First-principles data

- cubic cadmium(II) telluride, Te self-interstitial (Te<sub>i</sub>), charge 0, atom: Cd with 5 Te at 2.80 to 3.56 Å, 2.9 Å from the defect: HSE06 ΔSCF on r2SCAN geometries (remark: such values missed their lab check, which had only other elements) Cd 3d BE shift vs. pristine crystal -0.09 eV